crystal & symmetry & method & heat of formation [eV per atom] \\
\hline
NbTaW2Si2 & Fmm2 & r2SCAN+SOC & -0.4 \\